Calculated properties

Q: What does r2SCAN ΔSCF on r2SCAN+rVV10 geometries give for a Zn atom (in C2H5Zn; bonded to C, and to Ge of the surface) of reacted ZnEt2 (split into C2H5Zn (on Ge) and C2H5 (on Ge)) on p(2×2) asymmetric-dimer reconstruction of clean Ge(100) (surface coverage 0.78 nm⁻²) (remark: not checked against measurements; other products may be lower)?
A: The core-level Zn 2p3/2 binding-energy shift (relative to Zn bonded to 2 C in gaseous ZnEt2) is -1.51 eV, the initial-state part of the Zn 2p3/2 shift (relative to Zn bonded to 2 C in gaseous ZnEt2) is 0.73 eV and the final-state (screening) part of the Zn 2p3/2 shift (relative to Zn bonded to 2 C in gaseous ZnEt2) is -2.24 eV.

Task: estimate the rev-vdW-DF2 result for adsorbed acacH on Ru(0001) (Hacac: acetylacetone (enol)).
Answer: ΔZPE of adsorption -0.03 eV, q_Bader(ads) -0.66 e, ΔΦ upon adsorption (1 adsorbate per 1.02 nm²) -0.79 eV and highest harmonic vibrational frequency of the adsorbate 3032 cm⁻¹

Q: What does PBE0-D3(BJ) on r2SCAN+rVV10 geometries give for one H2O molecule in amorphous SiO2 of ordinary density, built by bond switching (remark: not checked against measurements; the glass is a bond-switching model; in some cells a lower path may be missing)?
A: The median percolation barrier for permeation through 5 glass cells, each measured from the free gas is 0.18 eV and the energy barrier for diffusion along the easiest path through the glass (highest point minus lowest-energy site, median of 5 supercells) is 0.67 eV.

Q: What does r2SCAN + T-matrix and Boltzmann transport give for a substitutional W impurity (W_Si) in c-Si (charge q = 0, 2S = 2, n_def = 1×10²⁰ cm⁻³, T = 300 K, BTE-RTA) (remark: this method missed its lab check; leaves out scattering by the defect's spin or reorientation)?
A: The 50% accumulation frequency of the lattice thermal conductivity is 3.2 THz and the phonon MFP at 50% thermal conductivity accumulation is 87 nm.

Task: estimate the r²SCAN result for interstitial O in Ni2Si (Pnma) (under 1 bar of O2, if no compound forms) (remark: not checked against measurements).
Answer: base-10 logarithm of the solid solubility of oxygen at 100 °C in atoms per matrix atom -6.0, base-10 logarithm of the solid solubility of oxygen at 400 °C in atoms per matrix atom -5.4 and base-10 logarithm of the solid solubility of oxygen at 800 °C in atoms per matrix atom -5.1

Q: What does ωB97X-D3(BJ) give for gaseous WCl5(NEtMe)⁺ (doublet, cation of: pentachloro(ethylmethylamido)tungsten) (remark: the ion is at best metastable)?
A: The W partial atomic charge (Hirshfeld) is 0.61 e, the least positive Hirshfeld charge at a single Cl center is -0.01 e, the max. Hirshfeld charge on one Cl atom is 0.06 e, the stockholder (Hirshfeld) charge on the ethyl(methyl)amido ligand is 0.37 e, the spin population (Hirshfeld) of the tungsten atom is -0.01 and the minimum Cl atomic spin population (Hirshfeld) is -0.01.

Q: What does ωB97M-V//ωB97X-D3(BJ) give for gaseous CuCl(OH) (name: chloro(hydroxo)copper) (remark: not checked against measurements)?
A: The vertical IP is 10.78 eV.

Q: What does r2SCAN-D4//ωB97X-D3(BJ) give for the reaction GeHFCl2(g) + e⁻ → GeHCl2⁻(g) + F(g) (remark: not checked against measurements)?
A: The thermodynamic threshold (T = 0 K) is 2.28 eV.

Q: What does binary-encounter-Bethe (BEB) theory on Hartree-Fock orbitals with an ωB97M-V threshold give for gaseous TaCl4(NC4H8) (name: tetrachloro(pyrrolidino)tantalum) (remark: not checked against measurements; Hartree-Fock's electronic state may differ from DFT's)?
A: The total electron-impact ionization cross section at 10 eV is 0.0678 Å², the total electron-impact ionization cross section at 12 eV is 0.392 Å², the total electron-impact ionization cross section at 15 eV is 2.66 Å², the total electron-impact ionization cross section at 20 eV is 8.84 Å², the total electron-impact ionization cross section at 30 eV is 17.7 Å² and the total electron-impact ionization cross section at 50 eV is 25.1 Å².

Task: estimate the transition-state theory on r2SCAN+rVV10 result for the reaction RuCp2 → C10H9Ru* + H* (by C-H scission; RuCp2 = bis(cyclopentadienyl)ruthenium) at a full inhibitor layer of pyridine (bound by pyridine → C5H4N* + ½ H2; 4.7 per nm²), less one molecule per cell, on bare Cu(111) (1.48 nm² cell, gas at 10 Pa) (remark: not checked against measurements; with estimated vibrations).
Answer: Arrhenius activation energy Ea with the adsorbed state as initial state, T = 250 °C 1.71 eV, log10 of the frequency factor for reaction of the adsorbed molecule in s⁻¹ at 250 °C 12.7, log10 of the rate constant from the adsorbed state in s⁻¹ at 250 °C -3.8, lg(k_rev/s⁻¹), T = 250 °C 5.5 and log10 of the reaction probability at 250 °C -14.3

Q: What does transition-state theory on rev-vdW-DF2//r2SCAN+rVV10 give for the reaction N-H* + RuCp2 → N-Ru(C5H5)* + CpH (RuCp2 = bis(cyclopentadienyl)ruthenium) at a full inhibitor layer of acetic acid (bound by AcOH + NH2* → C2H3O2* + NH3; 4.3 per nm²), less one molecule per cell, on amorphous Si3N4, surface groups: 4.3 NH2/nm² + 4.3 NH/nm² (in-plane cell area 1.16 nm², pressure of the gas 10 Pa) (remark: not checked against measurements; its edge-sharing tetrahedra may be unusually reactive; one patch of a glass that a learned potential made; the slab has a lower form; with estimated vibrations)?
A: The Arrhenius activation energy Ea with the adsorbed state as initial state, T = 250 °C is 3.22 eV, the log10 of the rate constant from the adsorbed state in s⁻¹ at 250 °C is -19.3, the lg(k_rev/s⁻¹), T = 250 °C is 7.0 and the log10 of the reaction probability at 250 °C is -30.1.

Task: estimate the r²SCAN result for a Zn atom (bonded to 4 O; 3.56 Å from the defect) at interstitial H (charge -1; as H on metal; nearest metals In at 1.8 Å, Ga at 2.2 Å, Ga at 2.7 Å, Zn at 3.1 Å and In at 3.1 Å) in amorphous phase of In-Ga-Zn-O with 1:2:1 cation stoichiometry (remark: not checked against measurements; a learned potential made the glass; usually not the lowest form at this charge; without the cell's charged background, about 0.2 eV higher per unit of positive charge; with the core hole its sign may differ).
Answer: initial-state Zn 1s core-level binding energy shift relative to the Zn average in the defect-free film -0.20 eV and initial-state ΔBE(Zn 1s) vs. the same atom without the defect -0.19 eV

Q: What does optB88-vdW//rev-vdW-DF2 give for the reaction Al(C2H5)2(Cp)* → Al(C2H5)(Cp)* + C2H5* on Al-terminated Al3Ti(110) (remark: the same calculation in rev-vdW-DF2 missed its lab check; the barrier may be far too high, as the path may not begin at the reactant's lowest pose; the saddle is mainly another motion than the bond's breaking)?
A: The activation barrier relative to the adsorbed reactant is 0.53 eV and the ETS relative to the gas-phase reactant is -0.59 eV.

Q: What does r²SCAN give for monoclinic (P21/c) ZrO2 with Y on 12.5% of the cation sites and W on 6.25% of the cation sites (stress-free, one quasi-random Zr26Y4W2O64 cell) (remark: not checked against measurements)?
A: The mean optical dielectric constant is 4.86.

Task: estimate the r2SCAN + Landauer transport result for the Σ13 (111) twist grain boundary in fcc Rh (remark: this method missed its lab check).
Answer: specific resistance 0.294 fΩ m², mean electron reflection probability 39.3 % and Landauer conductance per unit area 1.340 ×10¹⁵ S/m²

Q: What does PBE0-D3(BJ)//ωB97X-D3(BJ) give for the gas-phase electron-impact dissociative ionization e + In(OAc)3 → In(OAc)2⁺ + OAc + 2e (remark: not checked against measurements)?
A: The thermodynamic threshold (T = 0 K) is 10.79 eV.

Task: estimate the PBE0-D3(BJ)/SMD//B3LYP-D4 result for the oxidative attack of CH3C(O)OOH on the Ge–H bond of the SiGe model cluster Ge(SiH3)F2-H in aqueous solution (3 additional explicit water molecules, 1 M etchant, stepwise oxidation) (remark: this method missed its lab check).
Answer: Gibbs free energy of the reactant complex relative to the separated reactants at 25 °C 24.6 kJ/mol, ΔGIM relative to the sum of the isolated reactants (adduct intermediate, T = 25 °C) 36.8 kJ/mol, G(TS2) − G(separated reactants) for H–O bond making, Ge–H and O–O bond breaking and H transfer at 25 °C 115.2 kJ/mol and relative free energy of the product complex (PC) at 25 °C, with the sum of the isolated reactants set to zero -362.7 kJ/mol

Task: estimate the r²SCAN result for an O atom (bonded to 3 Ga; 2.92 Å from the defect) at interstitial H (charge -1; as H on metal; nearest metals Ga at 1.7 Å, Ga at 1.8 Å, Ga at 2.6 Å, Ga at 3.2 Å and Ga at 3.4 Å) in amorphous Ga2O3 (remark: not checked against measurements; a learned potential made the glass; usually not the lowest form at this charge; without the cell's charged background, about 0.2 eV higher per unit of positive charge; with the core hole its sign may differ).
Answer: initial-state O 1s core-level binding energy shift relative to the O average in the defect-free film -0.21 eV and initial-state ΔBE(O 1s) vs. the same atom without the defect -0.03 eV

Task: estimate the r2SCAN with spin–orbit coupling + Boltzmann transport with a constant mean free path result for marcasite-type CoAs2 (r²SCAN geometry, c < a < b setting) (remark: not checked against measurements).
Answer: transverse orbital magnetoresistance Δρ/ρ at Bλ = 100 T nm (averaged over three axes) 1.1 %, transverse orbital magnetoresistance Δρ/ρ at Bλ = 1000 T nm (averaged over three axes) 31 %, longitudinal Lorentz-force magnetoresistance Δρ/ρ0 (three-axis mean, B × mean free path = 100 T nm) 0.18 % and longitudinal Lorentz-force magnetoresistance Δρ/ρ0 (three-axis mean, B × mean free path = 1000 T nm) 8.9 %

Task: estimate the LAK on r2SCAN geometries result for an In atom (neighbours O at 2.10, 2.11, 2.15, 2.17 and 2.29 Å; nearest metal Zn at 3.02 Å; 2.97 Å from the defect) at interstitial H (charge +1; as a hydroxyl; nearest metals Ga at 2.5 Å, In at 2.8 Å, In at 2.9 Å, In at 3.0 Å and In at 3.0 Å) in amorphous InGaZnO4 with a low mass density of 4.75 g cm⁻³ (remark: such values missed their lab check, which had only other elements; a learned potential made the glass; includes a lasting rearrangement of the glass).
Answer: quadrupole coupling constant C_Q of ¹¹⁵In 282 MHz and electric field gradient asymmetry parameter 0.36

Q: What does PBEsol (partly with r2SCAN force constants) + T-matrix and Boltzmann transport give for a substitutional Sn impurity at the Mg site (Sn_Mg) in B1 MgO (electrically neutral, 1x10^20 defects/cc) (remark: the same calculation in r2SCAN missed its lab check)?
A: The κ_lat at room temperature with the defects modeled as pure mass disorder is 43.9 W/mK and the phonon thermal conductivity at room temperature with defect-induced force-constant changes but no mass difference is 40.6 W/mK.

Task: estimate the transition-state theory on HSE06-D3(BJ)//r2SCAN+rVV10 result for the reaction [C4H7O2]* + HfCp(NMe2)3 → NMe2* + [C4H7O2]Hf(C5H5)(NMe2)2* (HfCp(NMe2)3 = (cyclopentadienyl)tris(dimethylamido)hafnium) at a full inhibitor layer of butanoic acid (bound by nPrCOOH + OH* → C4H7O2* + H2O; 5.0 per nm²) on amorphous HfO2 with 6.7 OH/nm² (in-plane cell area 1.19 nm², pressure of the gas 10 Pa) (remark: not checked against measurements; from a constrained structure, not a true saddle; one patch of a glass that a learned potential made; the final products' energy is unknown; with estimated vibrations).
Answer: log10 of the site-normalized net reaction rate in s⁻¹ at 150 °C, with competing channels neglected -50.3, log10 of the site-normalized net reaction rate in s⁻¹ at 250 °C, with competing channels neglected -42.1 and log10 of the site-normalized net reaction rate in s⁻¹ at 350 °C, with competing channels neglected -36.4

Task: estimate the rev-vdW-DF2 result for CH3CH2C(ads) on Al-terminated CuAl2(001), θ phase.
Answer: shortest C-Al distance (adsorbate C, surface Al) 2.00 Å, C–C bond length in the adsorbate 1.53 Å and longest C–H bond in the adsorbed species 1.11 Å

Task: estimate the transition-state theory on rev-vdW-DF2//r2SCAN+rVV10 result for the reaction H* + Cl* → HCl(g) (recombinative desorption) at neighbouring atoms of two dimers in one row (Ge-H and Sn-Cl) on otherwise bare Ge(001)-(2×1) (2.56 nm² simulation cell) (remark: r2SCAN+rVV10 missed its lab check on barriers; the products lie above the transition state; the saddle may be that of another motion).
Answer: decadic logarithm of the kinetic constant for passing over the barrier, k in s⁻¹, at 300 °C 4.1, decadic logarithm of the kinetic constant for passing over the barrier, k in s⁻¹, at 400 °C 5.6 and decadic logarithm of the kinetic constant for passing over the barrier, k in s⁻¹, at 500 °C 6.7